First-principles data

Ga on Ge's site in zinc-blende GeSi (F-43m) (ordered model, charge -1, no free-carrier scattering) was studied in HSE06 (partly with r2SCAN force constants) + T-matrix and Boltzmann transport (remark: the same calculation in r2SCAN missed its lab check on dopants that give free carriers; the real, disordered material conducts heat much less well), where its n_defect for a 10% reduction in κL at room temperature equals 8.2e+19 cm⁻³.
Within r2SCAN + T-matrix and Boltzmann transport, Be on the C site in 4H-carborundum (4H polytype, quasi-cubic (k) C site, charge -2, no free-carrier scattering, averaged over directions) (remark: this method missed its lab check on dopants that give free carriers; the defect's scattering is probably a little low; the change in the bonds probably reaches beyond the atoms calculated) is found to have a n_defect for a 10% reduction in κL at room temperature of 1.3e+19 cm⁻³ and a n_defect for a 50% reduction in κL at room temperature of 2.4e+20 cm⁻³.
Within r2SCAN + T-matrix and Boltzmann transport, Co on the Al site in zincblende aluminum monophosphide (charge -1, 3 unpaired electrons, no free-carrier scattering) (remark: this method missed its lab check on dopants that give free carriers; the defect's scattering is probably a little low; leaves out scattering by the defect's spin or reorientation) is found to have a n_defect for a 10% reduction in κL at room temperature of 1.5e+19 cm⁻³ and a n_defect for a 50% reduction in κL at room temperature of 2e+20 cm⁻³.
Within HSE06 (partly with r2SCAN force constants) + T-matrix and Boltzmann transport, As on Zn's site in wurtzite ZnO (P63mc) (charge +1, no free-carrier scattering, averaged over directions) (remark: the same calculation in r2SCAN missed its lab check on dopants that give free carriers; the defect's scattering is probably a little low) is found to have a n_defect for a 10% reduction in κL at room temperature of 6.2e+18 cm⁻³ and a n_defect for a 50% reduction in κL at room temperature of 8.8e+19 cm⁻³.
Within HSE06 (partly with r2SCAN force constants) + T-matrix and Boltzmann transport, an O interstitial in cubic gallium monoarsenide (charge -2, no free-carrier scattering) (remark: the same calculation in r2SCAN missed its lab check on dopants that give free carriers; the defect's scattering is probably a little low) is found to have a n_defect for a 10% reduction in κL at room temperature of 8.1e+18 cm⁻³ and a n_defect for a 50% reduction in κL at room temperature of 1.1e+20 cm⁻³.
Within HSE06 (partly with r2SCAN force constants) + T-matrix and Boltzmann transport, As on O's site in MgO (Fm-3m) (charge -1, no free-carrier scattering) (remark: the same calculation in r2SCAN missed its lab check on dopants that give free carriers; the defect's scattering is probably a little low) is found to have a n_defect for a 10% reduction in κL at room temperature of 1.5e+19 cm⁻³ and a n_defect for a 50% reduction in κL at room temperature of 2.5e+20 cm⁻³.
Hf at a substitutional site in diamond-cubic germanium (Fd-3m, #227) (neutral, Hf relaxed off the site, like an interstitial beside a vacancy) was studied in HSE06 (partly with r2SCAN force constants) + T-matrix and Boltzmann transport (remark: the same calculation in r2SCAN missed its lab check; rough, as its electronic state depends on the k-points), where its n_defect for a 10% reduction in κL at room temperature equals 1.2e+18 cm⁻³ and its n_defect for a 50% reduction in κL at room temperature equals 2.4e+19 cm⁻³.
Within r2SCAN + T-matrix and Boltzmann transport, a Li interstitial in IGZO (ZnInGaO4) (R3m, #160) (ordered model, charge +1, no free-carrier scattering, averaged over directions) (remark: this method missed its lab check on dopants that give free carriers; the defect's scattering is probably a little low; the real, disordered material conducts heat much less well) is found to have a n_defect for a 10% reduction in κL at room temperature of 7.1e+19 cm⁻³.
Ge on the Si site in β-trisilicon tetranitride (P63/m, #176) (charge -2, Ge relaxed off the site, like an interstitial beside a vacancy, no free-carrier scattering, averaged over directions) was studied in HSE06 (partly with r2SCAN force constants) + T-matrix and Boltzmann transport (remark: the same calculation in r2SCAN missed its lab check on dopants that give free carriers; the defect's scattering is probably a little low; may not be converged in the phonon mesh; this method makes the pure crystal's conductivity far too high; a defect's relative effect may be much too large), where its n_defect for a 10% reduction in κL at room temperature equals 3.2e+18 cm⁻³ and its n_defect for a 50% reduction in κL at room temperature equals 5e+19 cm⁻³.
In on C's site in C (Fd-3m) (charge -1, no free-carrier scattering) was studied in PBEsol (partly with r2SCAN force constants) + T-matrix and Boltzmann transport (remark: the same calculation in r2SCAN missed its lab check on dopants that give free carriers; from a small supercell, whose images affect the defect strongly), where its n_defect for a 10% reduction in κL at room temperature equals 1.2e+18 cm⁻³ and its n_defect for a 50% reduction in κL at room temperature equals 1.8e+19 cm⁻³.
Interstitial O in wurtzite GaN (P63mc) (charge +1, 1 unpaired electron, no free-carrier scattering, averaged over directions) was studied in r2SCAN + T-matrix and Boltzmann transport (remark: this method missed its lab check on dopants that give free carriers; the defect's scattering is probably a little low; leaves out scattering by the defect's spin or reorientation), where its n_defect for a 10% reduction in κL at room temperature equals 9.9e+18 cm⁻³ and its n_defect for a 50% reduction in κL at room temperature equals 1.4e+20 cm⁻³.
P on the Hf site in monoclinic hafnium(IV) oxide (charge +1, P relaxed off the site, no free-carrier scattering, averaged over directions) was studied in PBEsol (partly with r2SCAN force constants) + T-matrix and Boltzmann transport (remark: the same calculation in r2SCAN missed its lab check on dopants that give free carriers; the defect's scattering is probably a little low; the host's anharmonic force constants fit less well than usual), where its n_defect for a 10% reduction in κL at room temperature equals 1.8e+19 cm⁻³ and its n_defect for a 50% reduction in κL at room temperature equals 2.6e+20 cm⁻³.
Within HSE06 (partly with r2SCAN force constants) + T-matrix and Boltzmann transport, C on the N site in zincblende boron nitride (charge -1, no free-carrier scattering) (remark: the same calculation in r2SCAN missed its lab check on dopants that give free carriers; the defect's scattering is probably a little low) is found to have a n_defect for a 10% reduction in κL at room temperature of 6.7e+20 cm⁻³.
Pb on In's site in zinc-blende InP (F-43m) (charge +1, no free-carrier scattering) was studied in r2SCAN + T-matrix and Boltzmann transport (remark: this method missed its lab check on dopants that give free carriers; the defect's scattering is probably a little low), where its n_defect for a 10% reduction in κL at room temperature equals 3.2e+18 cm⁻³ and its n_defect for a 50% reduction in κL at room temperature equals 6.7e+19 cm⁻³.
Within PBEsol (partly with r2SCAN force constants) + T-matrix and Boltzmann transport, P on the N site in wurtzite aluminium nitride (P63mc, #186) (charge +1, 1 unpaired electron, no free-carrier scattering, averaged over directions) (remark: the same calculation in r2SCAN missed its lab check on dopants that give free carriers; the defect's scattering is probably a little low; leaves out scattering by the defect's spin or reorientation; sensitive to a small gap between the defect's levels) is found to have a n_defect for a 10% reduction in κL at room temperature of 2.1e+18 cm⁻³ and a n_defect for a 50% reduction in κL at room temperature of 3.1e+19 cm⁻³.
Within r2SCAN + T-matrix and Boltzmann transport, As on P's site in zinc-blende GaP (F-43m) (neutral) (remark: this method missed its lab check) is found to have a n_defect for a 10% reduction in κL at room temperature of 1.4e+19 cm⁻³ and a n_defect for a 50% reduction in κL at room temperature of 2.3e+20 cm⁻³.
Mg on Al's site in α-Al2O3 (R-3c) (charge -1, no free-carrier scattering, averaged over directions) was studied in HSE06 (partly with r2SCAN force constants) + T-matrix and Boltzmann transport (remark: the same calculation in r2SCAN missed its lab check on dopants that give free carriers; the defect's scattering is probably a little low), where its n_defect for a 10% reduction in κL at room temperature equals 3.4e+20 cm⁻³.
Al on the B site in zincblende boron monoarsenide (neutral) was studied in HSE06 (partly with r2SCAN force constants) + T-matrix and Boltzmann transport (remark: the same calculation in r2SCAN missed its lab check), where its n_defect for a 10% reduction in κL at room temperature equals 5.2e+17 cm⁻³ and its n_defect for a 50% reduction in κL at room temperature equals 6.2e+18 cm⁻³.
Within PBEsol (partly with r2SCAN force constants) + T-matrix and Boltzmann transport, La on the Al site in B3 aluminium arsenide (neutral) (remark: the same calculation in r2SCAN missed its lab check; from a small supercell, whose images affect the defect strongly) is found to have a n_defect for a 10% reduction in κL at room temperature of 2e+18 cm⁻³ and a n_defect for a 50% reduction in κL at room temperature of 3.2e+19 cm⁻³.
As on the Ga site in alpha-gallium sesquioxide (neutral, averaged over directions) was studied in r2SCAN + T-matrix and Boltzmann transport (remark: this method missed its lab check; may not be converged in the phonon mesh), where its n_defect for a 10% reduction in κL at room temperature equals 6.2e+19 cm⁻³.